Simulation summary

crystal & symmetry & case & functional & remark & result \\
\hline
the gas-phase reaction Ti(nPr)(NMe2)3 → TiH(NMe2)3 + propene & - & - & ωB97M(2)//PBE0-D3(BJ) & not checked against measurements & 298 K reaction enthalpy 110.1 kJ mol⁻¹ \\
CH$_4$ precursor or reactant on an unpassivated α-MoO$_3$(010) surface & - & not dissociated, surface concentration 0.77E14 cm-2 & r²SCAN+rVV10 & - & E$_{slab}$+ads − E$_{slab}$ − E$_{ads}$,free -0.12 eV \\
cyclo[C(CCH2)CHCHCHCH] adsorbed on Al/Ir-terminated IrAl(110) & - & - & rev-vdW-DF2 & this method missed its lab check & chemisorption or physisorption energy (negative if bound) -3.07 eV; E$_f$ (vs. CH$_4$(g), H$_2$(g)) 7.11 eV \\
gas-phase dissociative ionization e⁻ + MoEtCl → MoEt + Cl⁺ + 2 e⁻ & - & - & CCSD(T)//ωB97X-D3(BJ) & not checked against measurements & thermochemical threshold at 0 K 17.33 eV \\
amorphous InGaZnO$_4$ with a low mass density of 5.53 g cm⁻³ & - & Ga atom (bonded to 4 O at 1.83 to 1.91 Å), non-defective cell, melt-quench realization 5 & r²SCAN with semicore states & such values missed their lab check; a learned potential made the glass & nuclear quadrupole coupling constant C_Q of ⁷¹Ga 23.6 MHz \\
InAs (F-43m) with Sn on 3.12% of the In sites (5.6×10²⁰ cm⁻³) & - & periodic array of neutral dopants, at the undoped r2SCAN+rVV10 lattice, no spin-orbit coupling & LAK on r²SCAN geometries & not checked against measurements & relative band velocity at E$_F$ (doped/undoped, with the dopant-array band-folding correction) 0.95; unfolded-band spectral weight at k$_F$ 75 %; site-projected band weight on Sn (Fermi surface) 6.1 %; fraction of the band on the replaced host atom prior to doping, at the Fermi surface 1.9 % \\
wurtzite Al0.75Sc0.25N with Be on 2.08% of the cation sites and O on 2.08% of the anion sites & - & stress-free, one quasi-random Al35Sc12BeN47O cell & DFT (LDA) & - & open-circuit longitudinal sound velocity along the c axis 9.06 km s⁻¹ \\
the aqueous cleavage of the Si-H bond of Si-H on the dimer of a nine-atom cage cut from Si(100) and capped with H (a cluster model of silicon) by water & - & 3 further explicit waters, in pure water, associative path & ωB97M-V/C-PCM//B3LYP-D4 & this method missed its lab check; the change with temperature is unreliable & base-10 logarithm of the per-bond Eyring rate (s⁻¹) in neat water at 80 °C -10.7; base-10 logarithm of the per-bond Eyring rate (s⁻¹) in neat water at 160 °C -8.0 \\
H-terminated Si(111) with one H per top-layer Si atom & - & etch step (*Si)SiCl3 → *SiCl + SiCl2(g) (SiCl2 leaving; once the site has reacted with 2 HCl), lateral cell area of 1.15 nm² & rev-vdW-DF2//r²SCAN+rVV10 & r2SCAN+rVV10 missed its lab check on barriers; its electronic state is in doubt & E$_a$ 1.56 eV; activation energy of the reverse reaction, measured from the adsorbed products 0.39 eV \\
gas-phase dissociative electron attachment e⁻ + SnMe2(CF3) → SnMe2⁻ + CF3 & - & - & ωB97M-V//ωB97X-D3(BJ) & not checked against measurements & thermochemical threshold at 0 K 1.07 eV \\
Hf$_{0.5}$Zr$_{0.5}$O$_2$:Sc (Pca2₁, 6.25% cation-site substitution, 1.56% of O sites vacant for charge balance) & - & (111) thin film, in-plane biaxial strain +2%, one Hf$_{15}$Zr$_{15}$Sc$_2$O$_{63}$ quasirandom supercell, homogeneous ferroelectric switching with the path passing through the tetragonal polymorph & HSE06 on r²SCAN+rVV10 geometries & not checked against measurements & polarisation switching barrier 35.8 meV per formula unit \\
amorphous In-Ga-Zn oxide (In:Ga:Zn = 3:1:2) & - & Ga atom (with a share of the trapped electrons; neighbours O at 1.86, 1.88 and 1.97 Å; nearest metal In at 2.61 Å; 4.73 Å from the defect) at interstitial H (charge -1; as a hydroxyl; nearest metals In at 2.3 Å, In at 2.4 Å, In at 2.4 Å, In at 2.8 Å and In at 2.9 Å) & r²SCAN ΔSCF & not checked against measurements; a learned potential made the glass; it may ionize in a larger cell; metals trap two of the electrons, and in HSE06 such forms are almost never as stable as charge +1; without the cell's charged background, about 0.2 eV higher per unit of positive charge & Ga 2p chemical shift in binding energy, referenced to the average of all Ga sites in the defect-free film -0.48 eV \\
α-cristobalite SiO$_2$(101) with 4.9 Q³ silanols/nm² & - & C atom (in C3H10HfNO2; bonded to 2 H, N and C) of the adsorbed product of the step O-Hf(NEtMe)2(OH)* + H2O → O-Hf(NEtMe)(OH)2* + HNEtMe (earlier: Hf(NEtMe)4 binds at O-H and loses NEtMe as HNEtMe, then H2O replaces the grafted group's NEtMe with OH, releasing HNEtMe), coverage 0.61 × 10¹⁴ cm⁻² & r²SCAN ΔSCF on r²SCAN+rVV10 geometries & not checked against measurements; the product may have lower forms & E$_B$(C 1s) − E$_B$(C 1s of C bonded to 2 H, N and C in gas-phase Hf(NEtMe)4) 0.38 eV; initial-state part of the C 1s shift (relative to C bonded to 2 H, N and C in gaseous Hf(NEtMe)4) 0.71 eV; final-state (screening) part of the C 1s shift (relative to C bonded to 2 H, N and C in gaseous Hf(NEtMe)4) -0.33 eV \\
VN (vanadium nitride) & P$\bar{6}$m2 & - & DFT-r2SCAN & - & mean net Bader charge per V atom 1.47 e; mean net Bader charge per N atom -1.47 e \\
amorphous In-Ga-Zn oxide (In:Ga:Zn = 4:1:1) & - & random O atom, defect-free & r²SCAN with a full core hole & such values missed their lab check; a learned potential made the glass & 1σ spread of the O K-edge absorption centroid over 32 sites 0.26 eV; O K-edge XAS centroid (528–548 eV, 1 eV broadening, calibrated to the measured ZnO peak), averaged over the 7 sites bonded to 2 In and 1 Ga 538.41 eV; O K-edge XAS centroid (528–548 eV, 1 eV broadening, calibrated to the measured ZnO peak, averaged over the 3 O sites bonded to 2 In, 1 Ga and 1 Zn) 538.14 eV; site-averaged O K-edge XANES centroid for O coordinated by 3 In (3 sites, range 528–548 eV, broadening 1 eV, aligned to the experimental ZnO peak) 538.33 eV; O K-edge XAS centroid (528–548 eV, 1 eV broadening, calibrated to the measured ZnO peak), averaged over the 8 sites bonded to 3 In and 1 Zn 538.27 eV; site-averaged O K-edge XANES centroid for O coordinated by 4 In (3 sites, range 528–548 eV, broadening 1 eV, aligned to the experimental ZnO peak) 538.12 eV \\
non-crystalline AlOF & - & reaction AlH2* + F* → Al vacancy + AlH2F(g) at a top Al atom (originally bonded to 4 F and 2 O), rebuilt surface structure, A$_{cell}$ = 1.39 nm² & rev-vdW-DF2//r²SCAN+rVV10 & not checked against measurements; a state may be metastable; one site of one small amorphous model & desorption energy of the etching product 4.03 eV \\
wurtzite gallium nitride & - & Sn$_{Ga}$ center, chemical potentials referenced to the elemental phases & DFT-HSE06 & not checked against measurements & formation energy with the Fermi level at midgap 1.56 eV; lowest-formation-energy charge state at midgap 1 e; formation energy at the VBM for charge state +1 -0.05 eV \\
Σ3 (110) twist grain boundary in rock-salt MgO & - & - & DFT-r2SCAN & not checked against measurements & grain boundary energy 2.531 J m-2; ΔV/A 0.97 Å \\
gaseous SiH3Br & - & name: bromosilane & binary-encounter-Bethe (BEB) theory on Hartree-Fock orbitals with an ωB97M-V threshold & not checked against measurements & electron-impact ionisation rate coefficient for Maxwellian electrons at kT = 2 eV 2.2e-16 m³/s; electron-impact ionisation rate coefficient for Maxwellian electrons at kT = 3 eV 1.9e-15 m³/s; electron-impact ionisation rate coefficient for Maxwellian electrons at kT = 5 eV 1.3e-14 m³/s; electron-impact ionisation rate coefficient for Maxwellian electrons at kT = 10 eV 6.5e-14 m³/s \\
reaction Sb(SiH$_3$)$_2$(g) + e⁻ → Sb(SiH$_3$)⁻(g) + SiH$_3$⁺(g) + e⁻ & - & - & CCSD(T)//ωB97X-D3(BJ) & not checked against measurements & thermochemical threshold at 0 K 8.73 eV \\
the reaction CH3C(C)CHC(CH3)CHO* + O* → CH3C(C)CC(CH3)CHO* + OH* on Ru(10-11) & - & - & RPBE//rev-vdW-DF2 & - & ΔE‡ from the separately adsorbed reactants 1.74 eV \\
amorphous Ga-Zn-O with Ga:Zn = 1:2 & - & Ga atom (with a share of the trapped electrons; neighbours O at 1.88, 1.89 and 1.90 Å; nearest metal Ga at 2.56 Å; 1.6 Å from the defect) at an O vacancy (charge 0; the missing O was bonded to 2 Ga and 1 Zn; nearest metals Ga at 1.6 Å, Ga at 1.6 Å, Zn at 2.9 Å, Zn at 3.4 Å and Zn at 3.4 Å) & DFT-r2SCAN & such values missed their lab check; a learned potential made the glass; includes a lasting rearrangement of the glass & nuclear quadrupole coupling constant C_Q of ⁷¹Ga -12.9 MHz; asymmetry parameter η of the electric field gradient tensor 0.78 \\
isolated Se⁰–Cd⁰ atom pair & - & lowest state identified, atoms colliding head-on, vs. initial relative kinetic energy & scalar-relativistic CCSD(T) & not checked against measurements & minimum approach distance at an energy of 1 eV 1.956 Å; minimum approach distance at an energy of 3 eV 1.834 Å; minimum approach distance at an energy of 10 eV 1.627 Å; minimum approach distance at an energy of 30 eV 1.393 Å; minimum approach distance at an energy of 100 eV 1.126 Å; minimum approach distance at an energy of 300 eV 0.899 Å \\
amorphous Al$_2$O$_3$ with 7.2 OH/nm² & - & reaction PhPO3H2 → C6H6O3P* + H* (by O-H scission; PhPO3H2 = phenylphosphonic acid), lateral cell area 1.11 nm², under 10 Pa of gas & transition-state theory on r²SCAN+rVV10 & this method missed its lab check on sticking probabilities; a lower path may exist; includes a surface proton's move; one patch of a glass that a learned potential made; other bonds change too; the product can fall back, so it assumes a further step that takes 1 s; the slab has a lower form; with estimated vibrations & common logarithm of the net per-site reaction rate in s⁻¹ at 150 °C, competition from other reactions ignored -0.7; common logarithm of the net per-site reaction rate in s⁻¹ at 250 °C, competition from other reactions ignored -0.3; common logarithm of the net per-site reaction rate in s⁻¹ at 350 °C, competition from other reactions ignored -0.1; common logarithm of the net per-site reaction rate in s⁻¹ at 450 °C, competition from other reactions ignored 0.1 \\
H$_2$ adsorbed on Rh(111) already carrying 7.9 H adatoms per square nanometre & - & simulation cell of 1.01 nm² in the surface plane & r²SCAN+rVV10//rev-vdW-DF2 & the same calculation in rev-vdW-DF2 missed its lab check on clean surfaces; the slab's lower magnetic state isn't used & chemisorption or physisorption energy (negative if bound) -0.57 eV \\
SiCl$_3$(ads) → SiCl$_2$(ads) + Cl(ads) on the Ir(111) surface & - & - & rev-vdW-DF2 & this method missed its lab check & activation barrier relative to the adsorbed reactant 0.35 eV \\
the reaction CH3C(O)2CC(C)O* → CH3C(O)O* + CC(C)O* on Mo(110) & - & - & r²SCAN+rVV10//rev-vdW-DF2 & the same calculation in rev-vdW-DF2 missed its lab check & activation barrier relative to the adsorbed reactant 0.57 eV \\
amorphous In-Ga oxide (In:Ga = 1:1) & - & O atom (bonded to 1 In and 2 Ga; 2.76 Å from the defect) at an O vacancy holding one H (charge -1; as H on metal; the missing O was bonded to 3 In; nearest metals In at 1.6 Å, In at 2.1 Å, Ga at 3.1 Å, In at 3.5 Å and In at 3.6 Å) & HSE06 on r²SCAN geometries & such values missed their lab check; a learned potential made the glass; it may ionize in a larger cell; metals trap two of the electrons, and in HSE06 such forms are almost never as stable as charge +1 & ¹⁷O quadrupole coupling constant (C_Q) 6.38 MHz \\
the reaction CH3CNCH3* → CH3NCCH2* + H* on Al-terminated RuAl(100) & - & - & r²SCAN+rVV10//rev-vdW-DF2 & the same calculation in rev-vdW-DF2 missed its lab check & activation barrier relative to the adsorbed reactant 1.60 eV \\
F/NH-terminated β-Si$_3$N$_4$(0001) (6.0 F/nm², 6.0 NH/nm²) after adsorption of 0.7 HF/nm² & - & lateral cell area of 1.50 nm² & HSE06//r²SCAN+rVV10 & - & E$_{HOMO}$ of the slab's top half (vs. vacuum level) -7.02 eV; lowest unoccupied state in the upper half of the slab, referenced to the vacuum level -0.95 eV \\
In$_2$PtCa & Cmcm & r2SCAN-optimized geometry with lattice parameters a < c < b & r²SCAN+SOC + Boltzmann transport with a constant relaxation time & the same calculation in r2SCAN missed its lab check on Hall coefficients for a constant mean free path & initial slope dρ_H/dB of the ordinary Hall resistivity for B ∥ a at 295 K (negative if electron-like) 0.480 ×10⁻¹⁰ m³/C; normal Hall coefficient at 295 K (low field along b, negative for n-type conduction) 2.49 ×10⁻¹⁰ m³/C; ordinary weak-field Hall coefficient at 295 K with the field along the c axis (negative for electron-like carriers) -0.571 ×10⁻¹⁰ m³/C; orientation-averaged normal Hall coefficient at 295 K (low field, negative for n-type conduction) 0.801 ×10⁻¹⁰ m³/C \\
isolated Mg⁰–Hf⁰ atom pair & - & lowest state identified, atoms colliding head-on, vs. initial relative kinetic energy & scalar-relativistic Hartree-Fock & not checked against measurements & minimum approach distance at an energy of 300 eV 0.757 Å; minimum approach distance at an energy of 1000 eV 0.536 Å; minimum approach distance at an energy of 3000 eV 0.3693 Å \\